{"formula": "Ba3 Ga2", "sg": "P4/mbm", "case": "neutral Ba vacancy (15-fold site), 40-atom cell, Ba-rich", "xc": "r2SCAN", "E_form [eV]": 1.67}
{"formula": "Mn1 Mo1 V2", "sg": "Fm-3m", "case": "(1 1 0) surface, 8.3 Å film", "xc": "PBEsol", "DOS within ~0.2 eV of EF [states/eV per atom]": 0.955}